First-principles data

cubic Rh (Fm-3m), interstitial H at the 1/2⟨110⟩ 60° dislocation, slip vector 1/2⟨110⟩ on (111), line sense along ⟨110⟩, one defect per 8.0 Å of dislocation length by DFT (PBEsol) => distance from H to its nearest atom (at the core) 1.88 Å, Löwdin charge of H (at the core) -0.12 e, distance of its best site from the core's centre 4.8 Å, excess Voronoi volume of its best site in the clean core 5.6 %
cubic Ni (Fm-3m), interstitial H at the 1/2⟨110⟩ edge dislocation, slip vector 1/2⟨110⟩ on (111), line sense along ⟨112⟩, one defect per 8.7 Å of dislocation length by RPBE => distance from H to its nearest atom (in the bulk) 1.81 Å, Löwdin charge of H (in the bulk) -0.26 e, Hirshfeld moment of H (in the bulk) 0.01 μB
hexagonal Ti (P6_3/mmc), interstitial H at the prismatic ⟨a⟩ edge dislocation, 1/3⟨11-20⟩(1-100) slip system, line direction ξ = [0001], 1 defect per 9.2 Å of line length by DFT (PBEsol) => distance from H to its nearest atom (at the core) 1.86 Å, Löwdin charge of H (at the core) -0.24 e, distance of its best site from the core's centre 5.0 Å, excess Voronoi volume of its best site in the clean core 4.7 %
Nb (Im-3m), interstitial H at the 1/2⟨111⟩ edge dislocation, Burgers vector 1/2⟨111⟩, line along ⟨112⟩, glide plane (110), one defect per 8.0 Å of line by DFT (PBEsol) => distance from H to its nearest atom (in the bulk) 1.9 Å, Löwdin charge of H (in the bulk) -0.11 e